Calculated properties

Compound; Case; Functional; Remark; Surface-normal component of the infrared intensity per cell [km/mol]
a-SiO2 with 4.1 surface OH sites per nm²; "band of the bend of OH bonded to Si (mixed with the Si-O stretch of OH bonded to Si; the 3rd highest in wavenumber of 3 such; 2 modes per cell) at the reacting site before the step O-H* + SiH3(NiPr2) → O-SiH3* + HNiPr2, cell area 1.5 nm²"; PBEsol; "not checked against measurements; one small patch, and a learned potential made the glass; less sure, as it couples to atoms that were held"; 92
Si(100)-(2×1), with one H on each dimer atom; band of the symmetric Si-C stretch of CH3 bonded to Si (one mode per cell) at the reacting site after the step Si-H* + SiMe3(NMe2) → Si-SiMe3* + HNMe2, 1.2 nm² cell; rev-vdW-DF2; "not checked against measurements; the product may have lower forms"; 4.1